Calculated properties

| Formula | System | Functional | Remark | Result |
|---|---|---|---|---|
| otherwise H-covered Si(001)-2×1 | reaction BH2* + H* → BH* + H2(g) (elimination from an adsorbed fragment; the group's H leaves with the other site's H) at the two atoms of one dimer (Ge-BH2 and Ge-H), 2.36 nm² cell | HSE06-D3(BJ)//r2SCAN+rVV10 | not checked against measurements; other bonds change too; the surface rearranged as it relaxed | activation energy relative to the initial point of the path 1.63 eV; ΔE‡_rev (adsorbed products) 0.13 eV |
| methylated amorphous SiO2 (a model of SiOCH), with 2.8 Si-CH3 and 1.4 OH per nm², carrying the product of Ru(chd)(CO)3 → Ru(chd)(CO)2* + CO | reaction Ru(chd)(CO)2* + H2 → Ru(chd)(CO)2(H2) (which leaves the surface), 1.45 nm² surface unit cell | r2SCAN+rVV10 | not checked against measurements; one patch of a glass that a learned potential made; the slab may have a lower form | barrier height measured from the adsorbed state 0.35 eV; transition-state energy relative to the separated reactants 0.27 eV; energy of the adsorbed products relative to the separated reactants -0.37 eV; overall reaction energy, separated reactants to separated products 0.20 eV; energy cost of desorbing the volatile by-product 0.57 eV |
| otherwise clean Si(001)-2×1, calculated in a cell of four dimers | reaction Cl* + H* → HCl(g) (recombinative desorption) at neighbouring atoms of two dimers in one row (Si-Cl and Si-H), surface cell area 1.18 nm² | r2SCAN+rVV10 | this method missed its lab check on barriers; no saddle was found | barrier height 2.80 eV |
| NH2/NH-terminated β-Si3N4(0001) (6.0 NH2/nm², 6.0 NH/nm²) | etch step (*N)2SiF2 + HCOOH(g) → (*N)SiF2(OCHO) + *NH (HCOOH breaking the Si-N back bond; once the site has reacted with 1 HF; the site also has a dative bond to *NH2), 1.50 nm² supercell | HSE06-D3(BJ)//r2SCAN+rVV10 with a ωB97M-V cluster correction | r2SCAN+rVV10 missed its lab check on barriers | barrier height ΔE‡ above the adsorbed pre-reaction complex 3.27 eV; transition-state energy relative to the separated reactants 2.48 eV |
| H/Ge(111) at a coverage of one H on every top-layer Ge atom | etch step (*Ge)SiHF2 + HF(g) → *GeH + SiHF3(g) (HF breaking the last Si-Ge back bond), 1.25 nm² supercell | r2SCAN+rVV10 | this method missed its lab check on barriers | barrier height ΔE‡ above the adsorbed pre-reaction complex 1.28 eV; transition-state energy relative to the separated reactants 1.01 eV; ΔE‡_rev (adsorbed products → TS) 2.48 eV |
| bare monoclinic HfO2(-111) | etch step *Hf + *OH + HF(g) → *Hf-F + H2O(g) (HF turning OH into H2O; once the site has reacted with 1 HF), 1.31 nm² cell | r2SCAN+rVV10 | not checked against measurements; no saddle was found; the barrier from the intact adsorbed state is unknown | forward activation energy, relative to the initial state (IS) 0.00 eV; overall energy barrier, desorption included (largest energy rise from any state to any later state) 0.85 eV |
| Ru(0001) (clean surface) | reaction HCOOH → O2CH* + H* (by O-H scission), 1.01 nm² surface unit cell | rev-vdW-DF2//r2SCAN+rVV10 | r2SCAN+rVV10 missed its lab check on barriers | barrier height measured from the adsorbed state 0.33 eV; transition-state energy relative to the separated reactants -0.50 eV |
| H-covered 4H-SiC(000-1) with bilayer steps, apart from the reacting sites | reaction SiCl4(g) → SiCl3* + Cl* (dissociative adsorption; SiCl3 goes to the C atom and Cl to the Si atom) at an atom of a step's edge and a top atom bonded to it (bare Si and bare C), surface cell area 2.62 nm² | RPBE//r2SCAN+rVV10 | r2SCAN+rVV10 missed its lab check on barriers | ΔE‡ (from the adsorbed state) 0.37 eV; transition-state energy relative to the separated reactants 0.61 eV; energy barrier of the reverse step 2.53 eV; energetic span of the reaction path (largest rise from any state to a later one) 0.61 eV |
| amorphous Al2O3 | reaction Al-O + NH3 → Al-NH2 + H-O of one molecule with one Al-O bond, at one 1.83 Å bond picked for a low transition state, with the attacked Al bonded to 5 O, and the leaving O to 3 Al at angles of 118° and 148° to the bond | rev-vdW-DF2 on r2SCAN+rVV10 geometries | barely checked against measurements; a learned potential made the glass; other bonds change too; probably about 0.2 eV too low, to judge by coupled cluster on molecules; the search is unsure in glasses with a metal | transition-state energy above the molecule's lowest state beside the bond 0.75 eV |